Simulation summary

Within ωB97X-D3(BJ), the gas-phase reaction Ru(dmbd)(CO)2 + cyclo[NHSiH2NHSiH2] → RuH(cyclo[NSiH2NHSiH2])(dmbd)(CO)2 (second reactant: a molecular model of a silazane ring of two Si; surface modeled: silicon nitride; dmbd: 2,3-dimethylbutadiene) (remark: the pair has a much lower bound form, so the molecule may stay on the site instead; a structure keeps a stray imaginary mode) is found to have a ΔS_rxn at 298 K and 1 bar of -183.9 J/(mol K) and a zero-point energy correction to the reaction enthalpy of -0.4 kJ/mol.
An O atom (bonded to 1 In and 3 Zn; 3.15 Å from the defect) at interstitial H (charge -1; as H on metal; nearest metals Zn at 1.7 Å, Zn at 1.7 Å, Ga at 2.8 Å, Zn at 3.4 Å and Ga at 3.5 Å) in glassy InGaZnO₄ was studied in r²SCAN (remark: such values missed their lab check; a learned potential made the glass; usually not the lowest form at this charge; includes a lasting rearrangement of the glass), where its C_Q (e²qQ/h) of ¹⁷O equals -2.77 MHz and its electric field gradient asymmetry parameter equals 0.61.
V_O defect in the interface region of a-HfO₂ on a-InGaZn₄O₇ (6.6 Å into the amorphous InGaZn4O7 from interface 2, total charge 0, reaction: the O vacancy + H2 → 2 H on its cations) was studied in r2SCAN + transition-state theory with a kT/h prefactor (remark: one path at one site in one model; not checked against measurements), where its decadic logarithm of the forward rate constant in 1/s, corrected for zero-point energy, at 125 °C equals 4.5, its decadic logarithm of the forward rate constant in 1/s, corrected for zero-point energy, at 400 °C equals 8.1, its log10 k_−1 (k_−1 in s⁻¹, reverse step, ZPE-corrected) at 125 °C equals -2.1 and its log10 k_−1 (k_−1 in s⁻¹, reverse step, ZPE-corrected) at 400 °C equals 4.3.
Within transition-state theory on HSE06-D3(BJ)//r2SCAN+rVV10, the reaction O-H* + AsH3 → O-AsH2* + H2 on OH-terminated amorphous Al₂O₃ (7.2 OH nm⁻²) (surface cell area 1.11 nm², p = 10 Pa) (remark: r2SCAN+rVV10 missed its lab check on sticking probabilities; a lower path may exist; a product has no bond to the surface, and might desorb; includes a surface proton's move; one patch of a glass that a learned potential made; the slab has a lower form) is found to have a log10 of the rate constant of the reverse reaction in s⁻¹ at 250 °C of -0.2.
Within HSE06-D3//r2SCAN+rVV10, ClF₃/Si(100)-(2×1) with OH and H on opposite ends of each dimer and every OH on the same side of the row (molecular adsorbate, areal density 0.85 nm⁻²) (remark: not checked against measurements; at best metastable, as a reacted form is lower in r2SCAN+rVV10) is found to have an adsorption energy E_ads (negative = exothermic) of -0.49 eV.
Al-site Si (SiAl) in Al₃YN₄ in Cm (ordered alloy, Wyckoff position 2a, coordinated by 4 N at an average distance of 1.96 Å) was studied in HSE (remark: a further charge may be stable; this method missed its lab check), where its highest stable charge state equals 1 e and its lowest stable charge state equals -1 e.
the reaction [TiCl(OH)(H₂O)₄]²⁺ ⇌ [TiOCl(H₂O)₄]⁺ + H⁺ in aqueous solution was studied in LC-ωPBE-D3(BJ)/SMD//B3LYP-D4 with no outer waters and a literature proton hydration energy (remark: the same calculation in ωB97M-V/SMD missed its lab check; the method's mean absolute error on like measurements is 4.1 log units), where its pKa (25 °C) equals -10.6.
Sr-substituted polar orthorhombic ZrO₂ with Sr on 3.12% of cation sites and 1.56% of the O sites vacant to compensate it ((001) film, εxx = εyy = +2%, single SQS cell (Zr₃₁SrO₆₃)) was studied in GGA-PBEsol (remark: not checked against measurements), where its average low-frequency dielectric constant at constant strain equals 29.4, its out-of-plane static dielectric constant at fixed strain equals 30.8, its average high-frequency dielectric constant ε∞ equals 5.44, its clamped static relative permittivity along a (long axis) equals 24.3, its static dielectric constant along b at fixed strain equals 33.0 and its static k value along the polar c axis at fixed strain equals 30.8.
Within GGA-PBEsol, Sr:ZrO₂ in the antipolar Pbca phase, 9.38 cation% Sr, with compensating V_O on 4.69% of O sites (fully relaxed, single Zr₂₉Sr₃O₆₁ SQS) (remark: not checked against measurements) is found to have a shortest lattice parameter of the pseudocubic cell of 5.058 angstrom, a median of the three pseudocubic lattice parameters of 5.161 angstrom and a longest edge of the pseudocubic cell of 5.281 angstrom.
Within r2SCAN-D4/SMD//B3LYP-D4, the breaking of the germanium-germanium bond in Ge(GeH₃)₂F-GeH₃ (a molecular model of germanium) by the HF₂⁻ ion in water (with 3 extra explicit water molecules and 1 M etchant, via an associative route) (remark: this method missed its lab check) is found to have a Gibbs free energy of association of the separated reactants into the reactant complex at 25 °C of 23.3 kJ/mol, a ΔG of the first intermediate (adduct) vs. separated reactants at 25 °C of 29.0 kJ/mol, a free energy of intermediate 2, with the bond cleaved and a new group on the centre, relative to the isolated reactants at 25 °C of 117.7 kJ/mol and a Gibbs free energy of the product complex relative to the separated reactants at 25 °C of 12.3 kJ/mol.
Within GGA-PBEsol, Sc-doped m-HfO₂ (P21/c), 18.8 cat% Sc, with 4.69% compensating O vacancies (fully relaxed, single Hf₂₆Sc₆O₆₁ SQS) (remark: not checked against measurements) is found to have a shortest lattice parameter of the pseudocubic cell of 5.120 angstrom, a median of the three pseudocubic lattice parameters of 5.150 angstrom and a longest edge of the pseudocubic cell of 5.259 angstrom.
ScSi (scandium monosilicide) in Cmcm (Sc-rich by 0.2 at.%) was studied in r2SCAN + transition-state theory with r2SCAN vibrations (remark: this method missed its lab check on diffusion in compounds; a lower path may exist), where its local Arrhenius slope at 300 °C, as an activation energy, of the net-transport (not tracer) diffusivity of Si in the b direction equals 3.79 eV, its log10 of the mass-transport (non-tracer) diffusion coefficient of Si along the b axis in cm²/s at 100 °C equals -52.6, its log10 of the mass-transport (non-tracer) diffusion coefficient of Si along the b axis in cm²/s at 300 °C equals -34.7, its log10 of the mass-transport (non-tracer) diffusion coefficient of Si along the b axis in cm²/s at 400 °C equals -29.8, its frequency factor D0 of the silicon net-transport diffusivity (not the tracer value), b-axis direction equals 0.04 cm²/s and its Va of D_Si parallel to the b-axis (net-transport diffusivity, not tracer) equals 0.84 atomic volumes.
Co at the Σ13 (431)[-111] symmetric tilt grain boundary in fcc Cu (substituting on the most compressed Cu site, one solute atom per 0.98 nm²) was studied in r²SCAN (remark: this method missed its lab check), where its ΔE_seg (bulk Cu substitutional reference, negative = exothermic segregation) equals 0.03 eV.
Within r2SCAN+rVV10, w-Al₀.₆₇Sc₀.₃₃N:Ga with Ga at 16.7% of cation sites ((0001) thin film, in-plane biaxial strain -2%, one Al₂₄Sc₁₆Ga₈N₄₈ quasirandom supercell, homogeneous ferroelectric switching along the path through the planar h-BN-like configuration) (remark: this method missed its lab check; real films switch at far lower fields) is found to have an intrinsic switching field from the maximum slope of the energy path, forward of 32.1 MV/cm and an intrinsic switching field from the maximum slope of the energy path, backward of 32.3 MV/cm.
Within rev-vdW-DF2, SiF_ads + H_ads -> HF_ads + Si_ads on CoSi₂(111) (Si-terminated) (remark: this method missed its lab check) is found to have an activation energy Ea (reference: reactants adsorbed separately) of 2.14 eV.
The reaction C6H4N3* + H2 → benzotriazole + H* at a full inhibitor layer of benzotriazole (bound by benzotriazole + NH2* → C6H4N3* + NH3; 3.4 per nm²) on amorphous Si₃N₄ with 4.3×10¹⁴ cm⁻² NH₂ and 4.3×10¹⁴ cm⁻² NH (surface cell area 1.16 nm², p = 10 Pa) was studied in transition-state theory on HSE06-D3(BJ)//r2SCAN+rVV10 (remark: r2SCAN+rVV10 missed its lab check on layers' densities and losses; its edge-sharing tetrahedra may be unusually reactive; one patch of a glass that a learned potential made; the slab has a lower form), where its activation energy for reaction out of the adsorbed state from the Arrhenius equation at 250 °C equals 2.33 eV, its log10 k_fwd (k_fwd in s⁻¹, adsorbed reactant) at 250 °C equals -12.4, its log10 of the rate constant of the reverse reaction in s⁻¹ at 250 °C equals -6.5, its Arrhenius activation energy for desorption of the gaseous product at 250 °C equals 0.95 eV, its common logarithm of k_des in s⁻¹ for the volatile product at 250 °C equals 8.5 and its log10 of the reaction probability at 250 °C equals -24.8.